Computed values

r2SCAN with HSE06 band edges gives a film of Mo2B on AlN(10-10) (remark: this method failed its lab check) an electron barrier height of 2.78 eV and a hole barrier height of 2.83 eV.

r2SCAN with hybrid band edges gives monolayer WS2 covered by a-GaO1.29N0.14 (remark: a learned potential made the glass; this method failed its lab check) a conduction band offset (insulator relative to the semiconductor) of -0.213 eV and a valence band offset (barrier for holes) of 2.412 eV.